{"formula": "Ba3Rh2Sn3", "sg": "Cmcm", "xc": "DFT-r2SCAN", "electrons per atom (filled shells, Ba 5p)": 6.0, "band centre from the Fermi level (filled shells, Ba 5p) [eV]": -13.81, "electrons per atom (filled shells, Rh 4d)": 8.6, "band centre from the Fermi level (filled shells, Rh 4d) [eV]": -1.95, "electrons per atom (filled shells, Sn 5s)": 1.6, "band centre from the Fermi level (filled shells, Sn 5s) [eV]": -7.18}